Calculated properties

When HgCd2S2Se (R3m, no. 160) is calculated with DFT-HSE06 (remark: without LO-TO splitting), the highest zone-center phonon is 284 cm⁻¹. We ran MACE-MPA-0 (machine-learned potential) on HfFe4Pd (F-43m, no. 216) (under +6.75% shear between [110] and [001]) and found that its lowest optical phonon at the zone centre (negative if imaginary) is 108.5 cm⁻¹.